Simulation summary

With LAK, we obtain for NbAl (P-6m2) a density of states within about 0.2 eV of the Fermi energy of 0.527 states/eV per atom and an avg. Fermi velocity v<sub>F</sub> of 5.578 10⁵ m/s.